## La3RuIr2In3 (space group P-62m)
DFT-r2SCAN results
magnetic moment: 0.00 Bohr magnetons per atom